Compound & Symmetry & Theory & Result & experimental value \\
\hline
Cs5BiMo4O16 & C2/c & HSE06 & calculated minimum direct band gap 4.86 eV & - \\
SrGe8O2 & P-3m1 & HSE06 & calculated minimum direct band gap 0.78 eV; mass density 5.06 g/cm^3; energy relative to the most stable decomposition products 41 meV/atom & - \\
ordered Ge3Sb1.5As0.5 & Pm & HSE06+D3 & calculated minimum direct band gap 1.09 eV; mass density 5.72 g/cm^3; energy relative to the most stable decomposition products 93 meV/atom & - \\
BaCu2SnTe4 & Ama2 & HSE06 & calculated minimum direct band gap 1.33 eV & - \\
CuAs2 & P21/c & HSE06 & calculated minimum direct band gap 1.26 eV; mass density 6.01 g/cm^3; energy relative to the most stable decomposition products -19 meV/atom & density = 5.97 g/cm³ (paxite, calculated from X-ray cell) \\
PdZrS2 & P3m1 & HSE06 & calculated minimum direct band gap 1.13 eV & - \\
AgHg3Cl3 & P4/mmm & HSEsol & calculated minimum direct band gap 1.83 eV; calculated band gap including spin-orbit coupling 0.52 eV; mass density 6.69 g/cm^3; energy relative to the most stable decomposition products 127 meV/atom & - \\
Sb2TeS2 & Pnma & r2SCAN+D4 & calculated minimum direct band gap 0.82 eV & - \\